Simulation summary

Sc4BS3 in Cmmm | r²SCAN | calculated band gap: 0.00 eV
Al3As2Sb in P3m1, #156, +1% biaxial strain in the (0001) plane | GGA-PBEsol | lowest optical phonon frequency at Γ (imaginary shown as negative): 51.13 cm-1 | average κ_L at room temperature: 33.20 W/m-K | 300 K lattice thermal conductivity (LTC) transverse to the c axis: 37.79 W/m-K | c-axis lattice thermal conductivity at room temperature: 24.02 W/m-K | average κ_L at room temperature (isotopically pure): 33.57 W/m-K
ordered Sc0.5Al0.5N in R3m, #160, at 8 GPa | r²SCAN | volumetric change: -4.250 %
CdZn4S3Te2 in R3m, #160, -1.5% biaxial strain in the (11-20) plane | GGA-PBEsol | lowest optical phonon frequency at Γ (imaginary shown as negative): 25.31 cm-1
MgBeSi2As4 in I-4, #82 | TM | conduction-band effective mass: 0.39 m_e
Ba2ZrTaO6 in P4/mmm, #123 | r²SCAN | DOS within ~0.2 eV of E_F: 0.222 states/eV per atom
L12 CrNi3 in Pm-3m, -1% uniaxial strain along [001] | MS-PBEl | magnetization M: 0.55 μ_B/atom
CoNi7 in Fm-3m, #225 | PET-OMat-S (machine-learned potential) | volume per atom: 10.8 A^3/atom
PbCd5S6 in R3, #146 | SevenNet-0 (machine-learned potential) (remark: without LO-TO splitting) | maximum zone-center phonon frequency (no LO-TO splitting): 267 cm-1
lanthanum yttrium oxide in P2_1/m, #11, on the lattice of LaScO3 | HSE | calculated smallest valence-to-conduction band gap at the same k-point: 4.812 eV
MnAuGa in P6_3/mmc, #194 | PET-OMat-S (machine-learned potential) | bulk modulus B_0: 96 GPa
BaSiTe3 in P-1, #2 | DFT-LDA | volume per atom: 33.1 A^3/atom
Hf2TiAlC4 in Pmmm, #47 | SevenNet-l3i5 (machine-learned potential) | bulk modulus B_0: 205 GPa
Ga3AlBi3As in Pm, on the lattice of Ga3AlSb3As | r²SCAN | ⟨d_NN⟩: 2.548 angstrom | Bi-site bond length averaged over the 4 nearest neighbours: 2.657 angstrom
SnPtS2Se2 in C2/m, #12 | rVV10 (remark: without LO-TO splitting) | maximum zone-center phonon frequency (no LO-TO splitting): 297 cm-1
Pb2CdSnTe4 in R3m, #160 | TASK | reciprocal of the direction-averaged inverse hole effective mass: 0.269 m_e